DFT (PBEsol) gives Zr₂Mo₂CN₃ (space group Imm2, No. 44) (uniaxially strained by +0.5% along [010]) a density of states within about 0.2 eV of the Fermi level of 0.428 states/eV per atom, an energy relative to the unstrained cell of 0.483 meV/atom and a uniaxial stress, positive in tension of 2.895 GPa.

hybrid DFT (HSE06) predicts that Ru₂RhCo₄Ni (space group P4/mmm, No. 123) has a density of states within about 0.2 eV of the Fermi level of 0.420 states/eV per atom, a spin polarisation near the Fermi level of -41.05 % and a largest spin moment on one atom of 2.138 μB.

DFT (r2SCAN) predicts that FeNiF₆ (space group R3̄, No. 148) (at 4 GPa) has a density of states within about 0.2 eV of the Fermi level of 0.225 states/eV per atom, a spin polarisation near the Fermi level of 100 % and a largest spin moment on one atom of 3.976 μB.

DFT (LDA) predicts that Sn₂CdS₃ (space group I4/mmm, No. 139) has a density of states within about 0.2 eV of the Fermi level of 0.077 states/eV per atom, a shear modulus (Hill average) of 29.09 GPa, a Young's modulus (Hill average) of 75.61 GPa, an elastic constant C11 of 99.10 GPa, an elastic constant C12 of 59.46 GPa and an elastic constant C13 of 25.27 GPa.

MS-PBEl gives VRhCoIr (space group Pmmm, No. 47) a density of states within about 0.2 eV of the Fermi level of 0.487 states/eV per atom and a mean Fermi velocity of 4.573 10⁵ m/s.

WC gives SnP (space group R3̄m, No. 166) a density of states within about 0.2 eV of the Fermi level of 0.070 states/eV per atom.

DFT (PBEsol) gives ZrV₃ (space group P4/nmm, No. 129) a density of states within about 0.2 eV of the Fermi level of 1.455 states/eV per atom, a shear modulus (Hill average) of 31.31 GPa, a Young's modulus (Hill average) of 87.13 GPa, an elastic constant C11 of 243.1 GPa, an elastic constant C12 of 90.87 GPa and an elastic constant C13 of 99.69 GPa.

optB88-vdW predicts that Pt2Cu3Au3 (space group P2/m) (P2/m order with 67% unlike pairs) has a density of states within about 0.2 eV of the Fermi level of 0.364 states/eV per atom.

hybrid DFT (HSE06) predicts that Ni₃Au₂Ga₂ (space group R3̄m, No. 166) has a density of states within about 0.2 eV of the Fermi level of 0.412 states/eV per atom, a shear modulus (Hill average) of 28.92 GPa, a Young's modulus (Hill average) of 81.14 GPa, a Poisson's ratio (Hill average) of 0.403, a longitudinal speed of sound in a polycrystal of 3.837 km/s and a transverse speed of sound in a polycrystal of 1.549 km/s.

DFT (r2SCAN) gives Sn2Te3 (space group R-3m) (+1.2% biaxial strain in the (0001) plane) a density of states within about 0.2 eV of the Fermi level of 0.490 states/eV per atom.

MGGAC predicts that ScCo₂Ga₂ (space group I4/mmm, No. 139) (using the YCo₂Ga₂ cell parameters) has a density of states within about 0.2 eV of the Fermi level of 0.530 states/eV per atom.

DFT (PBEsol) gives Cs₂NaTiCl₆ (space group Fm3̄m, No. 225) (remark: doubtful: the average over energy may be far from the value at the Fermi level itself, and can even change the other way) a density of states within about 0.2 eV of the Fermi level of 0.733 states/eV per atom.

DFT (PBEsol) predicts that LaNi₂Ge (space group Cmcm, No. 63) ((001)-plane biaxial strain: +1.6%) has a density of states within about 0.2 eV of the Fermi level of 0.730 states/eV per atom, an energy relative to the unstrained cell of 3.803 meV/atom and a mean in-plane stress, positive in tension of 2.308 GPa.

DFT (LDA) gives Cu₃Ni₃C₂ (space group R32, No. 155) a density of states within about 0.2 eV of the Fermi level of 0.415 states/eV per atom.

DFT (LDA) predicts that Sc₂FeAlC (space group P4/mmm, No. 123) has a density of states within about 0.2 eV of the Fermi level of 0.550 states/eV per atom, a shear modulus (Hill average) of 87.28 GPa, a Young's modulus (Hill average) of 218.0 GPa, an elastic constant C11 of 297.1 GPa, an elastic constant C12 of 22.93 GPa and an elastic constant C13 of 73.86 GPa.

DFT (r2SCAN) gives Ni2Mo2Si3Ge (space group P4mm) a density of states within about 0.2 eV of the Fermi level of 0.681 states/eV per atom.

DFT (PBEsol) gives Hf2TiMo3C2 (space group P3m1) a density of states within about 0.2 eV of the Fermi level of 1.049 states/eV per atom.

hybrid DFT (HSE06) predicts that ScSi₂ (space group P6/mmm, No. 191) has a density of states within about 0.2 eV of the Fermi level of 0.478 states/eV per atom and a mean Fermi velocity of 7.843 10⁵ m/s.

r2SCAN+rVV10 gives WTlOCl₄ (space group C2/m, No. 12) (remark: doubtful: a missing or small moment may come from starting with too little spin, or none) a density of states within about 0.2 eV of the Fermi level of 0.861 states/eV per atom.

rVV10 predicts that MgCu₂Ga (space group I4̄m2, No. 119) has a density of states within about 0.2 eV of the Fermi level of 0.313 states/eV per atom and a mean Fermi velocity of 8.544 10⁵ m/s.

AM05 predicts that V₃B₄ (space group Immm, No. 71) (under +1.5% shear between [001] and [010]) has a density of states within about 0.2 eV of the Fermi level of 0.409 states/eV per atom.

DFT (r2SCAN) predicts that Rh₅Al₃ (space group Cmmm, No. 65) (using the Pd₅Al₃ cell parameters) has a density of states within about 0.2 eV of the Fermi level of 0.751 states/eV per atom.

DFT (LDA) gives Ba₂Ga₇Sn (space group P4̄m2, No. 115) a density of states within about 0.2 eV of the Fermi level of 0.290 states/eV per atom.

OFR2 predicts that Sc3TaCo4 (space group P4/mmm) (+1% biaxial strain in the (001) plane) has a density of states within about 0.2 eV of the Fermi level of 0.929 states/eV per atom.